Calculated properties

[SevenNet-0 (machine-learned potential)] LiPd2AsO4 (P4/nmm): formation enthalpy = -0.99 eV/atom